Simulation summary

- polar Pca2₁ ZrO₂ containing Mg on 3.12% of cation sites together with compensating O-site vacancies on 1.56% of O sites, (111) film at 0% biaxial strain, one quasi-random Zr31MgO63 cell, single domain, axis 1 the long one and 3 along the polarization as counted from fluorite: GGA-PBEsol (remark: not checked against measurements) stress-form piezoelectric constant (e33) -1.41 C/m2, stress-form piezoelectric constant (e31) -1.41 C/m2, stress-form piezoelectric constant (e32) -1.72 C/m2, stress-form piezoelectric constant (e15) -0.25 C/m2, stress-form piezoelectric constant (e24) 0.75 C/m2
- Si in Fd-3m, recoiling Si atom, bonded to 4 Si, 144-atom cell at 0 K, kicked along [-1 0.19 0], 47° from pointing at a bonded neighbour, on a line that passes 1.5 Å from the Si atom 4.3 Å ahead: r²SCAN molecular dynamics (remark: not checked against measurements; may be too low, as the damage wasn't relaxed) displacement threshold energy E_d for creating a stable defect of any kind 21.6 eV, displacement threshold energy E_d for creating a Frenkel pair of any atom 21.6 eV
- CHNH₂* dissociation into NH₂* and CH* on Cu(111): optB88-vdW//rev-vdW-DF2 (remark: the same calculation in rev-vdW-DF2 missed its lab check) intrinsic activation energy of the surface step, from the adsorbed reactant 1.35 eV
- zinc-blende GeSi in F-43m, Sr on Ge's site: HSE06 closest strontium–silicon distance, charge state 0 2.80 Å, off-centre displacement of the Sr atom at charge 0 1.28 Å, closest strontium–silicon distance, charge state -1 2.81 Å, off-centre displacement of the Sr atom at charge -1 1.24 Å, closest strontium–silicon distance, charge state -2 2.79 Å, off-centre displacement of the Sr atom at charge -2 1.21 Å
- amorphous Si₃N₄ slab bearing 4.3 NH₂ and 4.3 NH per square nanometer of surface, etch step (*N)2SiF2 + HCl(g) → (*N)SiClF2 + *NH (HCl breaking the Si-N back bond; once the site has reacted with 1 HF), at the Si that starts bonded to F at 1.59, F at 1.61, N at 1.73 and N at 1.75 Å, whose 1.73 Å bond breaks, 1.16 nm² cell: rev-vdW-DF2//r²SCAN+rVV10 (remark: not checked against measurements; one patch of a glass that a learned potential made; one site of one small amorphous model; other bonds change too; the surface is metastable, as it has a lower form) ΔE_r for the best of the sites examined (separated reactants to product) -0.79 eV
- a-Al₂O₃ with an OH site density of 7.2 sites/nm², reaction [C2H3O2]* + Mo(C6H6)2 → [C2H3O2]Mo(C6H6)* + C6H6 at a full inhibitor layer of acetic acid (bound by AcOH + OH* → C2H3O2* + H2O; 5.4 per nm²), less one molecule per cell,, 1.11 nm² cell: r²SCAN+rVV10 (remark: not checked against measurements; a lower path may exist; from a constrained structure, not a true saddle; one patch of a glass that a learned potential made; the constraint may raise the top; the reference layer relaxed to a lower form; the slab has a lower form; the true top may be higher) transition-state energy relative to the adsorbed state 2.48 eV
- gas-phase reaction HfCl4 + Si(OH)(NH2)3 → Hf(OSi(NH2)3)Cl3 + HCl, second reactant: a molecular model of a silanol on nitride; surface modeled: silicon nitride: ωB97X-D3(BJ) (remark: another of the model's groups binds in the highest saddle, which may lie too low) entropy of the singlet transition state relative to the separated reactants at 298 K and 1 bar -190.0 J/(mol K), vibrational zero-point component of Δ‡H on the singlet PES referenced to the separated reactants -4.4 kJ mol⁻¹
- lone rhodium atom on a free-standing one-layer h-BN membrane with a 21.8° pentagon/heptagon tilt grain boundary of the B-B bonded type: r²SCAN+rVV10 (remark: not checked against measurements) energy barrier for penetration through the sheet from above, measured from the landing site 3.21 eV, through-layer migration barrier for an atom landing on the lower face, relative to its landing site 2.65 eV
- an O vacancy near the interface of Al2O3 on Si(001), 0.2 Å into the amorphous Al2O3 from interface 1, the upper (001) face of Si against Al2O3, total charge 0, reaction: among the atoms of the O vacancy + H2, a step that breaks Si-Si, Al-O, O-Al, O-Al and H-H and forms Si-H, Si-H, Si-H and Al-H: HSE06 (remark: one path at one site in one model; a more direct path may be much lower; not checked against measurements) forward barrier height 1.79 eV, E_a,rev 1.19 eV
- monoclinic HfO2 in P21/c, Mg on Hf's site, net spin 1 μB at charge +1 and 0 μB at charge 0: HISS (remark: the same atoms are lower as another defect; the host also self-traps holes; from an extrapolated curve; such barriers missed their lab check, and real ones can be far lower) height of the crossing point above the initial-state minimum in the configuration coordinate diagram, hole capture at q = 0 0.02 eV, Marcus barrier for hole capture in charge state 0 0.03 eV
- amorphous SiO2 with 4.1 OH per nm², (1,3-cyclohexadiene)(p-cymene)ruthenium adsorbed on a full inhibitor layer of bis(dimethylamino)dimethylsilane (bound by SiMe2(NMe2)2 + H* → SiC4H12N* + C2H7N; 2.1 per nm²), 1.45 nm² cell: transition-state theory on ωB97M-V//r²SCAN+rVV10 (remark: not checked against measurements; one patch of a glass that a learned potential made; the slab has a lower form; with estimated vibrations) Arrhenius E_a for molecular desorption at 250 °C 0.97 eV, log10(k_des/s⁻¹) for molecular desorption at 150 °C 7.4, log10(k_des/s⁻¹) for molecular desorption at 250 °C 9.6, log10(k_des/s⁻¹) for molecular desorption at 350 °C 11.1
- freestanding (111)-oriented Hf₀.₅Zr₀.₅O₂ thin film 5 cation layers thick, cut from the ferroelectric orthorhombic Pca2_1 phase, polar axis c, Hf and Zr in alternate planes, with 1 × (O replaced by 2 F) on each face per 45 Å² cell: r²SCAN+rVV10 (remark: not checked against measurements) mean cation–O bond length for 3-coordinate O on the negatively polarized surface 2.13 Å, average partial charge (Bader) of O with cation coordination number 3 at the negative polar surface -1.32 e, mean cation–O bond length for 4-coordinate O on the negatively polarized surface 2.20 Å, average partial charge (Bader) of O with cation coordination number 4 at the negative polar surface -1.35 e
- an antiparallel bilayer of BN sliding from Ab Ba to Ab Cb stacking, sites lettered from the bottom, anions in capitals: optB86b-vdW (remark: not checked against measurements) lattice constant a (taken from the isolated layer and kept fixed) 2.510 Å
- P42/nmc ZrO₂ containing 3.12 cation% Y, 3.12 cation% Ga and compensating vacancies on 1.56% of O sites, stress-free, one quasi-random Zr30YGaO63 cell: r²SCAN+rVV10 mean Bader charge on Y atoms 2.26 e, mean Bader charge on Zr atoms 2.69 e, mean Bader charge on Ga atoms 2.00 e, mean Bader charge on O atoms -1.35 e
- dissociative attachment of an electron to an isolated Ni(OAc) molecule yielding OAc⁻ and atomic Ni: r²SCAN-D4//ωB97X-D3(BJ) (remark: not checked against measurements; an electronic state is unsure) thermodynamic threshold (T = 0 K) 0.83 eV
- the aqueous reaction HF + SiF(OH)2(OSiH3) → SiH3(OH) + SiF2(OH)2, undissociated molecules at 1 mol/L in pure water, no explicit solvent: PBE0-D3(BJ)/SMD//B3LYP-D4 (remark: checked against only a few measurements; the continuum hydrates HF too weakly) ΔG of reaction (25 °C) -23.9 kJ mol⁻¹
- clean Co(0001), surface Co atom (bonded to 9 Co, and to S of the adsorbate; 0.1 Å above the adsorbate-free surface's top heavy atom) beside reacted H2S (split into S (on Co) and 2 × H (on Co)), coverage 1.19 per nm²: r²SCAN+rVV10 (remark: other products may be lower) min. Co-Co bond distance 2.42 Å, upper end of the Co–Co bond-length range 2.53 Å, length of the Co-S bond to the adsorbed species 2.14 Å
- the gas-phase dissociative electron attachment e⁻ + TeHPh → TePh + H⁻: ωB97M-V//ωB97X-D3(BJ) (remark: not checked against measurements) thermodynamic threshold (T = 0 K) 1.84 eV
- gas-phase dissociative ionization e⁻ + W(vinyl)Cl5 → W(vinyl)Cl4 + Cl⁺ + 2 e⁻: r²SCAN-D4//ωB97X-D3(BJ) (remark: not checked against measurements) thermodynamic threshold (T = 0 K) 15.19 eV
- hydroxylated m-ZrO₂(1̄11) with 4.5 bridging OH/nm², H2 adsorbed on a full inhibitor layer of acetic acid (bound by AcOH + OH* → C2H3O2* + H2O; 4.5 per nm²), 1.33 nm² cell: r²SCAN+rVV10 (remark: this method missed its lab check on layers' densities and losses) energy change on adsorption of the intact molecule (negative if bound) -0.22 eV
- reduced-density amorphous InGaZnO₄ (ρ = 4.75 g cm⁻³), Ga atom (neighbours O at 1.81, 1.85 and 1.87 Å; H at 1.60 Å; nearest metal Zn at 2.84 Å; 1.6 Å from the defect) at an O vacancy holding one H (charge -1; as H on metal; the missing O was bonded to 2 In and 1 Ga; nearest metals Ga at 1.8 Å, In at 2.2 Å, Zn at 2.7 Å, Ga at 3.0 Å and In at 3.2 Å): LAK on r²SCAN geometries (remark: such values missed their lab check; a learned potential made the glass; it may ionize in a larger cell; metals trap two of the electrons, and in HSE06 such forms are almost never as stable as charge +1) ⁷¹Ga quadrupolar coupling constant C_Q -12.0 MHz, asymmetry parameter η of the electric field gradient tensor 0.73
- single O atom inserted into amorphous TaC, in one cell, at the highest saddle of the easiest endless path, with nearby atoms Ta 1.89, Ta 2.03, C 2.30 Å away: r²SCAN (remark: a learned potential made the glass; no mode is imaginary here, as the unstable one also moves the host) vibration frequency of the softest of the three oxygen modes in a static host 169 cm^-1, middle of the three O normal-mode frequencies in a rigid host 404 cm^-1, O vibrational frequency (frozen host, highest of three modes) 701 cm^-1
- amorphous Si₃N₄ with one added Sb atom, charge +2, mean over cells' lowest sites: r²SCAN (remark: this method missed its lab check; a learned potential made the glass; the guest binds to a flaw of the glass in some cells) d_NN of Sb 2.09 Å
- gaseous [MgI2]2: PBE0-D3(BJ) shortest Mg-I distance, centre to ligand 2.540 Å, longest magnesium-iodine distance from centre to ligand 2.723 Å, intrinsic atomic orbital (IAO) charge of the central Mg atom 1.40 e, QTAIM charge on the central Mg 1.62 e, spacing between the two central atoms 3.519 Å